AlN(0001) covered by 3/4 ML NH2 + 1/4 ML NH3 at Al atop sites, band of the rock of NH2 bonded to Al (mixed with the wag of NH2 bonded to Al; rock of NH3 bonded to Al; the highest in wavenumber of 3 such; 5 modes per cell), 1.0 nm² cell by r2SCAN+rVV10 (remark: the slab has an unscreened polarization field) -> harmonic wavenumber of the band's lowest mode 812 cm-1, harmonic wavenumber of the band's highest mode 859 cm-1, harmonic wavenumber (as seen by a field normal to the surface) 836 cm-1, harmonic wavenumber (as seen by a field parallel to the surface) 813 cm-1
a-In–Ga–Zn–O with cation ratio In:Ga:Zn = 5:1:3, Ga atom (neighbours O at 1.82, 1.86 and 1.87 Å; nearest metal Zn at 2.63 Å; 1.84 Å from the defect) with the most spin in its sphere at an O vacancy (charge +1; the missing O was bonded to 2 In, 1 Ga and 1 Zn; nearest metals Ga at 1.8 Å, Zn at 2.0 Å, In at 2.5 Å, In at 3.0 Å and Ga at 3.5 Å) by LAK on r2SCAN geometries (remark: a learned potential made the glass; this form is never the stable one in HSE06) -> net s spin on the atom (in its PAW sphere) 0.074 electrons, net p spin on the atom (in its PAW sphere) 0.110 electrons, net d spin on the atom (in its PAW sphere) 0.007 electrons
diamond cubic Si, substitutional Au dopant by r2SCAN with HSE06 band edges -> zero phonon line (electron capture at charge +1) 0.73 eV
a-In–Ga–Zn–O with cation ratio In:Ga:Zn = 1:2:1, Ga atom (neighbours O at 1.83, 1.83, 1.84 and 1.89 Å; nearest metal Ga at 2.83 Å), defect-free, quenched sample 2 by HSE06 ΔSCF on r2SCAN geometries (remark: not checked against measurements; a learned potential made the glass) -> core-level Ga 2p binding-energy shift (relative to its element's mean in the defect-free film) 0.10 eV
H-terminated Ge(100)-(2×1) (one H per dimer atom), etch step (*Ge)2GeF2 + HF(g) + H2O(g) → (*Ge)GeF3 + *GeH + H2O(g) (HF breaking the Ge-Ge back bond, with H2O as the proton's relay; once the site has reacted with 1 HF), 1.28 nm² cell by transition-state theory on RPBE//r2SCAN+rVV10 (remark: r2SCAN+rVV10 missed its lab check on barriers; a lower path may exist) -> log10 of the rate constant of crossing the barrier in s⁻¹ (from the adsorbed state, 25 °C) -15.8
gallium zinc oxide (amorphous, 1 Ga per 1 Zn), interstitial H (charge 0; with a neutral H atom or a hole on O) by r2SCAN (remark: not checked against measurements; a learned potential made the glass; such forms are almost never the stable ones; some sites aren't minima in HSE06; some sites ionize in HSE06) -> standard deviation of the whole ESR pattern from In, Ga and H hyperfine splittings (mean over 8 sites) 14.5 mT, standard deviation of the whole ESR pattern from In, Ga and H hyperfine splittings (lowest of 8 sites) 12.5 mT, standard deviation of the whole ESR pattern from In, Ga and H hyperfine splittings (highest of 8 sites) 19.4 mT, scatter (1σ) of the standard deviation of the whole ESR pattern from In, Ga and H hyperfine splittings (over 8 sites) 2.3 mT
vacant O site in amorphous In–Ga oxide (In:Ga = 3:1), 180-atom sample no. 8 by HSE06 (relaxed in HSE06) (remark: a learned potential made the glass; not checked against measurements; the highest saddle's energy is only estimated; corrected for the glass's own relaxation) -> long-range migration barrier from the deepest site (charge +2) 1.67 eV
all-amorphous SiO2-on-InGaZnO4 stack, O atom (bonded to 1 Si at 1.63 Å and 2 In at 2.21 to 2.31 Å; 0.5 Å into the amorphous InGaZnO4 from the interface) in a stack by HSE06 (remark: one small model of the interface) -> intrinsic-atomic-orbital (IAO) charge of O (ground state) -0.89 e
4H-SiC [P63mc], F on C's site next to P on Si's site, in its lowest form at each charge by DD-r2SCAN (remark: not checked against measurements) -> lowest principal value of the elastic dipole (positive if it expands the crystal) (charge +1, Fermi level at the valence band top) -0.4 eV, middle principal value of the elastic dipole (positive if it expands the crystal) (charge +1, Fermi level at the valence band top) 9.0 eV, highest principal value of the elastic dipole (positive if it expands the crystal) (charge +1, Fermi level at the valence band top) 16.2 eV
gas-phase dissociative ionization e⁻ + ZnHMe → ZnH⁺ + CH3 + 2 e⁻ by r2SCAN-D4//ωB97X-D3(BJ) (remark: not checked against measurements) -> thermochemical threshold energy at 0 K 11.02 eV
a-In–Ga–Zn–O with cation ratio In:Ga:Zn = 1:1:2, O atom (bonded to 1 Ga and 2 Zn; 2.01 Å from the defect) at interstitial H (charge -1; as a hydroxyl; nearest metals Zn at 2.4 Å, Zn at 2.4 Å, Zn at 2.5 Å, Ga at 2.8 Å and In at 3.0 Å) by LAK on r2SCAN geometries (remark: such values missed their lab check; a learned potential made the glass; it may ionize in a larger cell; metals trap two of the electrons, and in HSE06 such forms are almost never as stable as charge +1) -> quadrupole coupling C_Q of ¹⁷O 3.97 MHz
clean Cu(111) surface, RuO4 adsorbed on a full inhibitor layer of methanesulfonic acid (bound by MeSO3H → CH3SO3* + ½ H2; 5.4 per nm²), less one molecule per cell,, 1.48 nm² cell, gas at 10 Pa by transition-state theory on r2SCAN+rVV10 (remark: not checked against measurements; the inhibitors move aside, over an unknown barrier; the reference layer relaxed to a lower form; with estimated vibrations) -> log10 of the equilibrium fractional coverage by the intact molecule, ignoring reactions (250 °C) 0.0
wurtzite-structure AlN with 16.7% of its cation sites occupied by Gd, (0001) film at +2% biaxial strain, one quasi-random Al40Gd8N48 cell by r2SCAN+rVV10 (remark: this method missed its lab check) -> electromechanical coupling kt² 11.9 %
CH2* + O* → CH* + OH* on Pt(111) by r2SCAN+rVV10//rev-vdW-DF2 (remark: not checked against measurements) -> reaction energy (each species adsorbed separately) -0.62 eV
elementary step CH3OH* → CH2OH* + H* on Br-covered Mo(110) with 6.2 preadsorbed Br atoms per nm², 1.12 nm² cell by harmonic transition-state theory on r2SCAN+rVV10//rev-vdW-DF2 (remark: the same calculation in rev-vdW-DF2 missed its lab check on clean surfaces' barriers; any barrier to entering the layer is left out) -> log10 of the reaction probability per collision from the gas (300 °C, if the layer doesn't block it) -4.6
gas-phase reaction GaMe2(OiPr) → GaMe2(OH) + propene by transition-state theory on r2SCAN-D4//PBE0-D3(BJ) (remark: not checked against measurements) -> log10 of the high-pressure rate constant in s⁻¹ (200 °C) -13.2, log10 of the high-pressure rate constant in s⁻¹ (300 °C) -8.5, log10 of the high-pressure rate constant in s⁻¹ (400 °C) -5.1